DFT results

InGaZnO₄ in a low-density amorphous state at 5.24 g/cm³, Zn atom (bonded to 5 O; 3.91 Å from the defect) at interstitial H (charge +1; as a hydroxyl; nearest metals Ga at 2.5 Å, Zn at 2.5 Å, Zn at 2.9 Å, In at 3.1 Å and In at 3.4 Å)
functional: DFT-r2SCAN
remark: such values missed their lab check; a learned potential made the glass
quadrupole coupling C_Q of ⁶⁷Zn: 22.3 MHz
field-gradient asymmetry η: 0.57